| Compound | Space group | Method | Result |
|---|---|---|---|
| TiFeP | Pnma | r2SCAN meta-GGA | field gradient Vzz (P) 1.15 ×10²¹ V/m²; field gradient's asymmetry (P) 0.75 |
| Cs<sub>2</sub>TlInBr<sub>6</sub> | #14 | r2SCAN+rVV10 | field gradient Vzz (In) -0.38 ×10²¹ V/m²; field gradient's asymmetry (In) 0.91; quadrupole coupling size (In) 7.15 MHz; highest NQR line (In) 1.11 MHz |
| Li3Cu2HP4O14 | P-1 | r2SCAN+U | field gradient Vzz (Cu) -16.0 ×10²¹ V/m²; field gradient's asymmetry (Cu) 0.40; quadrupole coupling size (Cu) 85.1 MHz; highest NQR line (Cu) 43.7 MHz; field gradient Vzz (H) 0.58 ×10²¹ V/m²; field gradient's asymmetry (H) 0.77 |
| CsBaPTe<sub>4</sub> | #11 | r2SCAN+rVV10 | field gradient Vzz (Cs) -5.99 ×10²¹ V/m²; field gradient's asymmetry (Cs) 0.47; quadrupole coupling size (Cs) 0.497 MHz; highest NQR line (Cs) 0.104 MHz; field gradient Vzz (Ba) -6.37 ×10²¹ V/m²; field gradient's asymmetry (Ba) 0.12 |
| YHf2NiCu2Al3 | Amm2 | r2SCAN meta-GGA | field gradient Vzz (Ni) -2.60 ×10²¹ V/m²; field gradient's asymmetry (Ni) 0.56; quadrupole coupling size (Ni) 10.2 MHz; highest NQR line (Ni) 5.35 MHz; field gradient Vzz (Cu) -3.21 ×10²¹ V/m²; field gradient's asymmetry (Cu) 0.23 |
| Sr6PbO8 | Fm-3m | r2SCAN meta-GGA | field gradient Vzz (Sr) 6.46 ×10²¹ V/m²; field gradient's asymmetry (Sr) 0.71; quadrupole coupling size (Sr) 47.7 MHz; highest NQR line (Sr) 7.61 MHz; field gradient Vzz (Pb) 0.00 ×10²¹ V/m² |
| BaLa(BO<sub>3</sub>)<sub>2</sub> | #148 | r2SCAN meta-GGA | field gradient Vzz (Ba) -3.71 ×10²¹ V/m²; field gradient's asymmetry (Ba) 0.00; quadrupole coupling size (Ba) 21.2 MHz; highest NQR line (Ba) 10.6 MHz; field gradient Vzz (La) -7.52 ×10²¹ V/m²; field gradient's asymmetry (La) 0.00 |
| monoclinic Ba4CeO12Pd3 | #12 | r2SCAN meta-GGA | field gradient Vzz (Ce) -1.72 ×10²¹ V/m²; field gradient's asymmetry (Ce) 0.12 |
| Ac<sub>2</sub>HgO<sub>2</sub>S<sub>2</sub> | #164 | r2SCAN+rVV10 | field gradient Vzz (Ac) -6.77 ×10²¹ V/m²; field gradient's asymmetry (Ac) 0.00; field gradient Vzz (O) -1.53 ×10²¹ V/m²; field gradient's asymmetry (O) 0.00; quadrupole coupling size (O) 0.948 MHz; highest NQR line (O) 0.284 MHz |
| MgScTiS<sub>4</sub> | #74 | r2SCAN meta-GGA | field gradient Vzz (Mg) 0.20 ×10²¹ V/m²; field gradient's asymmetry (Mg) 0.51; quadrupole coupling size (Mg) 0.946 MHz; highest NQR line (Mg) 0.271 MHz; field gradient Vzz (Sc) 0.48 ×10²¹ V/m²; field gradient's asymmetry (Sc) 0.34 |
| ScZnSb<sub>2</sub> | #8 | r2SCAN meta-GGA | field gradient Vzz (Sc) 0.81 ×10²¹ V/m²; field gradient's asymmetry (Sc) 0.46; quadrupole coupling size (Sc) 4.30 MHz; highest NQR line (Sc) 0.901 MHz; field gradient Vzz (Zn) -3.49 ×10²¹ V/m²; field gradient's asymmetry (Zn) 0.04 |
| Au<sub>4</sub>GaSn | #12 | r2SCAN meta-GGA | field gradient Vzz (Ga) -10.2 ×10²¹ V/m²; field gradient's asymmetry (Ga) 0.60; quadrupole coupling size (Ga) 42.2 MHz; highest NQR line (Ga) 22.3 MHz; field gradient Vzz (Sn) -17.7 ×10²¹ V/m²; field gradient's asymmetry (Sn) 0.33 |
| TlIBr<sub>3</sub> | #2 | r2SCAN+rVV10 | field gradient Vzz (Tl) 5.58 ×10²¹ V/m²; field gradient's asymmetry (Tl) 0.87; field gradient Vzz (I) -129 ×10²¹ V/m²; field gradient's asymmetry (I) 0.59; quadrupole coupling size (I) 2153 MHz; highest NQR line (I) 610 MHz |
| MgAu6In | I4/mmm | r2SCAN meta-GGA | field gradient Vzz (Mg) -0.97 ×10²¹ V/m²; field gradient's asymmetry (Mg) 0.00; quadrupole coupling size (Mg) 4.66 MHz; highest NQR line (Mg) 1.40 MHz; field gradient Vzz (In) -1.22 ×10²¹ V/m²; field gradient's asymmetry (In) 0.00 |
| Y<sub>3</sub>Sc<sub>2</sub>Sb<sub>3</sub> | #193 | r2SCAN+rVV10 | field gradient Vzz (Sb) -6.97 ×10²¹ V/m²; field gradient's asymmetry (Sb) 0.93; quadrupole coupling size (Sb) 91.5 MHz; highest NQR line (Sb) 24.5 MHz |
| cesium hydrosulfide | #87 | r2SCAN+rVV10 | field gradient Vzz (H) 2.00 ×10²¹ V/m²; field gradient's asymmetry (H) 0.01; quadrupole coupling size (H) 0.138 MHz; highest NQR line (H) 0.104 MHz; field gradient Vzz (S) 17.4 ×10²¹ V/m²; field gradient's asymmetry (S) 0.06 |
| Mg<sub>2</sub>Co<sub>5</sub>InB<sub>2</sub> | #127 | r2SCAN meta-GGA | field gradient Vzz (Mg) 0.33 ×10²¹ V/m²; field gradient's asymmetry (Mg) 0.53; quadrupole coupling size (Mg) 1.57 MHz; highest NQR line (Mg) 0.448 MHz; field gradient Vzz (In) 3.97 ×10²¹ V/m²; field gradient's asymmetry (In) 0.00 |
| Ca<sub>2</sub>GaAl<sub>2</sub> | #12 | r2SCAN meta-GGA | field gradient Vzz (Ga) 2.65 ×10²¹ V/m²; field gradient's asymmetry (Ga) 0.33; quadrupole coupling size (Ga) 10.9 MHz; highest NQR line (Ga) 5.57 MHz |
| Y3NiAl3Si2 | P-62m | r2SCAN meta-GGA | field gradient Vzz (Y) -1.71 ×10²¹ V/m²; field gradient's asymmetry (Y) 0.45; field gradient Vzz (Ni) 2.41 ×10²¹ V/m²; field gradient's asymmetry (Ni) 0.00; quadrupole coupling size (Ni) 9.44 MHz; highest NQR line (Ni) 4.72 MHz |
| C<sub>7</sub>H<sub>11</sub>NO<sub>3</sub>S | #9 | r2SCAN+rVV10 | field gradient Vzz (N) -11.3 ×10²¹ V/m²; field gradient's asymmetry (N) 0.11; quadrupole coupling size (N) 5.58 MHz; highest NQR line (N) 4.34 MHz; field gradient Vzz (S) -3.48 ×10²¹ V/m²; field gradient's asymmetry (S) 0.97 |
| Cs5RbBi2 | P-6m2 | r2SCAN+rVV10 | field gradient Vzz (Rb) 7.62 ×10²¹ V/m²; field gradient's asymmetry (Rb) 0.00; quadrupole coupling size (Rb) 24.6 MHz; highest NQR line (Rb) 12.3 MHz |
| UCr<sub>2</sub>Si<sub>2</sub> | #139 | r2SCAN meta-GGA | field gradient Vzz (Cr) 1.87 ×10²¹ V/m²; field gradient's asymmetry (Cr) 0.00; quadrupole coupling size (Cr) 6.77 MHz; highest NQR line (Cr) 3.38 MHz; field gradient Vzz (Si) 2.32 ×10²¹ V/m²; field gradient's asymmetry (Si) 0.29 |
| Ca2In8Al | P4/mmm | r2SCAN meta-GGA | field gradient Vzz (Al) 0.02 ×10²¹ V/m² |
| CaScAs | #139 | r2SCAN meta-GGA | field gradient Vzz (Ca) -1.94 ×10²¹ V/m²; field gradient's asymmetry (Ca) 0.00; quadrupole coupling size (Ca) 1.92 MHz; highest NQR line (Ca) 0.411 MHz; field gradient Vzz (Sc) -3.95 ×10²¹ V/m²; field gradient's asymmetry (Sc) 0.51 |
| La3ReO6Cl3 | P63/m | r2SCAN meta-GGA | field gradient Vzz (La) -4.39 ×10²¹ V/m²; field gradient's asymmetry (La) 0.24; quadrupole coupling size (La) 21.9 MHz; highest NQR line (La) 4.66 MHz; field gradient Vzz (Re) -84.1 ×10²¹ V/m²; field gradient's asymmetry (Re) 0.00 |
| Fe<sub>3</sub>Sn<sub>2</sub>Ge | #191 | r2SCAN meta-GGA | field gradient Vzz (Fe) -5.93 ×10²¹ V/m²; field gradient's asymmetry (Fe) 0.56; field gradient Vzz (Sn) -19.5 ×10²¹ V/m²; field gradient's asymmetry (Sn) 0.00; field gradient Vzz (Ge) 24.9 ×10²¹ V/m²; field gradient's asymmetry (Ge) 0.00 |
| Ta<sub>6</sub>Fe<sub>5</sub>Ru | #65 | r2SCAN meta-GGA | field gradient Vzz (Ru) -1.49 ×10²¹ V/m²; field gradient's asymmetry (Ru) 0.57; quadrupole coupling size (Ru) 16.5 MHz; highest NQR line (Ru) 4.70 MHz |
| Yb<sub>2</sub>CdO<sub>2</sub>(SO<sub>4</sub>) | #2 | r2SCAN meta-GGA | field gradient Vzz (Cd) 20.6 ×10²¹ V/m²; field gradient's asymmetry (Cd) 0.16; field gradient Vzz (S) 1.98 ×10²¹ V/m²; field gradient's asymmetry (S) 0.99; quadrupole coupling size (S) 3.32 MHz; highest NQR line (S) 1.91 MHz |
| Ca<sub>2</sub>Ni<sub>4</sub>InSb<sub>3</sub> | #115 | r2SCAN meta-GGA | field gradient Vzz (Ca) 0.72 ×10²¹ V/m²; field gradient's asymmetry (Ca) 0.96; quadrupole coupling size (Ca) 0.712 MHz; highest NQR line (Ca) 0.137 MHz; field gradient Vzz (In) -9.41 ×10²¹ V/m²; field gradient's asymmetry (In) 0.00 |
| Zr3AsTe3 | P21/m | r2SCAN+rVV10 | field gradient Vzz (As) 1.36 ×10²¹ V/m²; field gradient's asymmetry (As) 0.67; quadrupole coupling size (As) 10.3 MHz; highest NQR line (As) 5.50 MHz |
| Ta4Nb5In | P4/mmm | r2SCAN meta-GGA | field gradient Vzz (In) -2.68 ×10²¹ V/m²; field gradient's asymmetry (In) 0.00; quadrupole coupling size (In) 50.0 MHz; highest NQR line (In) 8.33 MHz |
| ZnIn<sub>4</sub>Sn | #14 | r2SCAN meta-GGA | field gradient Vzz (Zn) 2.41 ×10²¹ V/m²; field gradient's asymmetry (Zn) 0.78; quadrupole coupling size (Zn) 7.12 MHz; highest NQR line (Zn) 1.95 MHz; field gradient Vzz (Sn) -5.73 ×10²¹ V/m²; field gradient's asymmetry (Sn) 0.64 |